Simulation summary

At the optB88-vdW//rev-vdW-DF2 level, the reaction CH2C* → CH2* + C* on Si-terminated TaSi2(10-12) (remark: the same calculation in rev-vdW-DF2 missed its lab check) shows an activation barrier from the adsorbed reactant of 1.07 eV. At the r²SCAN+rVV10 level, tetragonal P42/nmc HfO₂ with Al substituting 6.25% of the cation sites and charge-compensating vacancies on 1.56% of the O sites (εxx = εyy = 0% referred to the polar phase's (001) plane, this phase's own lowest-energy orientation, one SQS realization, Hf₃₀Al₂O₆₃) (remark: this method missed its lab check; the tetragonal cell is distorted, and is tetragonal only on average) shows an energy relative to the polar Pca21 film of 25.4 meV per formula unit. According to rev-vdW-DF2//r²SCAN+rVV10, the reaction [C5H7O2]* + Mo(NtBu)2(NMe2)2 → NMe2* + [C5H7O2]Mo(NtBu)2(NMe2) (Mo(NtBu)2(NMe2)2 = bis(tert-butylimido)bis(dimethylamido)molybdenum) at a full inhibitor layer of acetylacetone (enol) (bound by Hacac + NH2* → C5H7O2* + NH3; 3.4 per nm²) on a-Si₃N₄ with an areal density of 4.3 per nm² for NH₂ and 4.3 per nm² for NH (surface cell area 1.16 nm²) (remark: not checked against measurements; crowded by its periodic images; from a constrained structure, not a true saddle; its edge-sharing tetrahedra may be unusually reactive; one patch of a glass that a learned potential made; the slab has a lower form) has an activation barrier (from the adsorbed state) of 5.70 eV. According to r²SCAN on r²SCAN+rVV10 geometries, a C atom (in C8H8O2Ru; bonded to 2 H and 2 C; one of 2 alike) of the adsorbed product of the step Ru(chd)(CO)3 → Ru(chd)(CO)2* + CO (chd = 1,3-cyclohexadiene) on (101) surface of α-cristobalite SiO₂ with a single-silanol density of 4.9 nm⁻² (coverage = 0.61/nm2) (remark: the product may have lower forms) has a Bader charge of C (ground state) of 0.04 e, a Bader charge of C (with the core hole, counting its charge) of -1.06 e and an adsorbate's gain of Bader electrons with the core hole (which overstates the charge transfer) of 0.06. At the harmonic transition-state theory on RPBE//rev-vdW-DF2 level, the CHCHCHCC* → CHCHCH* + C2* step on the Si-terminated PtSi(011) surface, indexed with b < a < c (remark: the surface itself rearranges) shows a log10 of the forward rate constant in s⁻¹ (200 °C) of -9.3, a log10 of the forward rate constant in s⁻¹ (300 °C) of -5.2 and a log10 of the forward rate constant in s⁻¹ (400 °C) of -2.4. According to hybrid DFT (HSE06), a fluorine interstitial defect (Fᵢ) in β-CSi (charge state +1) (remark: from a small supercell, whose images affect the defect strongly) has a distance from F to C (the nearest C) of 1.48 Å, a distance from F to Si (the nearest Si) of 1.64 Å, a distance from F to C (the 2nd nearest C) of 2.29 Å and a distance from F to Si (the 2nd to 3rd nearest Si) of 2.37 Å. According to r²SCAN+rVV10, a short-circuited metal-ferroelectric-metal capacitor of P4mm KNbO₃(001) with NiO₂-terminated LaNiO₃(001) as the metal (17 cation planes thick, ending in KO, cubic perovskite LaNiO3 strained to fit the film, abrupt single-domain model, at the interface that the polarization points toward) (remark: not checked against measurements) has a distance from the film's outermost cations to the electrode's first plane of 1.91 Å, a buckling of the electrode's first plane of 0.24 Å, a Bader charge of the nearer half of the electrode of -0.23 e/nm², a mean Bader charge of the film's outermost O of -1.09 e and a greatest height of the film's O beyond its outermost cations of -0.10 Å. According to PBE0-D3(BJ) on r²SCAN+rVV10 geometries, one Ne atom in amorphous SiO2 with one OH group to six Si (modelled as Si36O75H6) (at one cell's bottleneck, in a ring of 13 Si and 13 O atoms, centred 1.86 Å from the nearest atom of the undisturbed glass, closest contact Ne to H 2.26 Å) (remark: not checked against measurements; the glass is a bond-switching model; the top is approximate, as no saddle converged) has a barrier to permeation (highest point of the easiest path through the glass, relative to the free gas) of 0.44 eV and a barrier to diffusion (highest point of the easiest path through the glass, relative to the lowest site) of 0.53 eV.